{"compound": "MnZnB4C16N16", "space_group": "P-3m1", "method": "r2SCAN+rVV10", "remark": "the magnetic order is undecided", "largest atomic moment [μB]": 4.19, "magnetisation [T]": 0.10, "lead of parallel spins over the best other order [meV per magnetic atom]": -1}
{"compound": "Ge2As2Se5", "space_group": "P-3m1", "system": "start: r²SCAN", "method": "GW (G₀W₀@r2SCAN)", "calculated band gap [eV]": 0.6}
{"compound": "Mo2La2O9", "space_group": "P1", "method": "an optimally tuned hybrid (PBE-based, with a spin-orbit correction)", "calculated excess of the least direct gap over the band gap, by the optimally tuned hybrid [eV]": 0.00}
{"compound": "V2NiO6", "space_group": "P4_2/mnm", "method": "r2SCAN+U+rVV10", "largest atomic moment [μB]": 1.63, "magnetisation [T]": 0.00, "lead of parallel spins over the best other order [meV per magnetic atom]": -4}